DFT results

HSE12 run on GeSiC (No. 44), +3% uniaxial strain parallel to [100] (remark: doubtful) finished: computed band gap = 0.67 eV